Simulation summary

Formula, Symmetry, System, Method, Remark, Result
Ga2Se2Te, I41md, "(001) biaxial strain, ε∥ = +1.5%, ε⊥ = 0", HSE, -, calculated lowest direct bandgap 2.610 eV; total energy per atom referenced to zero strain 2.285 meV per atom; mean in-plane stress σ∥ (positive = tensile) 0.967 GPa
BeCd3TeS3, Amm2, -, PET-OMAD-S+D3(BJ) (machine-learned potential), -, incompressibility 64 GPa
LaY2Co4Ga2, C2/m, uniaxially strained by +2.25% along [001], r²SCAN, -, lattice parameter a 10.19 angstrom; cell parameter along the b axis 4.163 angstrom; unit-cell parameter c 8.185 angstrom; volumetric mass density 6.764 g/cm³; mean distance to the closest neighbouring atom 2.559 angstrom; minimum first-shell coordination distance d_min of La 2.681 angstrom
VSn3Se8, P-3m1, -, PBEsol+DMFT, -, largest lasting magnetic moment of any d shell in the paramagnetic regime 1.460 μ_B; instantaneous d-shell moment (maximum over sites) 2.161 μ_B; quasiparticle mass renormalization 2.439
Sr3Au2Fe2O5Se2, I4/mmm, -, LDA, doubtful: it includes the strain energy of another functional's geometry, heat of formation -1.83 eV/atom
Ta2RuCo, P4/mmm, pressure: 12 GPa, GGA-PBEsol, -, lattice parameter a 3.024 angstrom; unit-cell parameter c 6.170 angstrom; volumetric mass density 15.36 g/cm³; mean distance to the closest neighbouring atom 2.614 angstrom; minimum first-shell coordination distance d_min of Ru 2.685 angstrom; maximum first-shell bond length around ruthenium 3.085 angstrom
Ge2Bi2Te5, -, two-dimensional (2D) nanosheet, GGA-PBEsol, -, electron affinity 4.17 eV
VCo3, I4/mmm, at the lattice parameters of VPd3, GGA-PBEsol, doubtful, N(E) within ~0.2 eV of EF 1.416 states/eV per atom; mean magnitude of the group velocity on the Fermi surface 2.243 10⁵ m/s; degree of spin polarisation around EF -66.78 %; maximum site-projected spin moment 1.520 μ_B
V2ZrCo3, P4/mmm, -, r²SCAN, doubtful; without LO-TO splitting, top zone-centre optical mode 293 cm⁻¹
V4Ru3Co, P4/mmm, -, SevenNet-0 (machine-learned potential), -, lowest optical phonon frequency at Γ (imaginary shown as negative) 55.68 cm⁻¹
HgI (mercurous iodide), I4/mmm, -2% isotropic strain within the (001) plane, r2SCAN+D3(BJ), -, calculated lowest direct bandgap 2.083 eV
HfPdAg, I4mm, uniaxially strained by -0.5% along [110], HSE, -, calculated electronic band gap 0.00 eV
Hf5Ga6, Cmmm, -, r²SCAN, -, N(E) within ~0.4 eV of EF 0.435 states/eV per atom
AgCuIn2S4, Fmm2, -, MACE-MPA-0 (machine-learned potential), -, volume per atom 23.5 A^3/atom
Rb4ZnCdGeSn, Cm, -, r2SCANh, -, calculated lowest direct bandgap 1.032 eV
V5Pd, P4/mmm, "(001) biaxial strain, ε∥ = +1.6%, ε⊥ = 0", optB88-vdW, -, N(E) within ~0.2 eV of EF 1.193 states/eV per atom